## Zn<sub>3</sub>HgCdTe<sub>5</sub>(11-20) slab in R3m, no. 160, 4.4 Å slab
r2SCAN results
electron affinity: 3.29 eV

## Cd3Zn5Te8 in R3m, neutral Te vacancy (site 2 of 8), 48-atom cell
HSE06 results
calculated widest gap near the Fermi level: 1.549 eV
calculated gap between filled and empty levels: 1.549 eV

## Cs₂TaBr₂I₄ in #12, substitutional Ba impurity at the Cs site, 1 in every 8 substituted
PBEsol results
substitution energy: -0.71 eV

## Sr2Pd3CuSb4 in P-4m2, Sn substituting for Sb (site 3 of 3), 1 in 16
r2SCAN results
lattice constant a: 4.645 Å
lattice constant c: 10.79 Å
mean distance from the doped site to its 5 nearest neighbours: 2.677 Å
change in volume per atom: 0.070 %

## CdRb<sub>4</sub>Br<sub>6</sub> in R-3c, no. 167, Cs substituting for Rb (Cs<sub>Rb</sub>) (6-fold site), site fraction 1/16
HISS+SOC results
calculated widest gap near the Fermi level: 4.905 eV
calculated gap between filled and empty levels: 4.905 eV

## Cu<sub>4</sub>Y<sub>3</sub>SiGe<sub>3</sub> in Imm2, no. 44
SevenNet-0 (machine-learned potential) results
energy of formation: -0.66 eV/atom

## SnMg<sub>3</sub>Se<sub>4</sub>(100) slab in I-42m, no. 121, 6.1 Å slab
HSEsol results
calculated band gap: 1.74 eV

## Pt<sub>4</sub>BaSi<sub>4</sub> in I4/m, no. 87
r2SCAN+SOC results
calculated band gap: 0.00 eV